Calculated properties

Task: estimate the r2SCAN result for RbLiO (space group P4/nmm).
Answer: calculated bandgap energy 2.15 eV

Task: estimate the PBE result for Ti2WOs3Si3 (space group Ima2).
Answer: theoretical density 11.91 g cm⁻³, energy of cohesion 6.99 eV per atom and DOS(E_F) 0.61 per eV per atom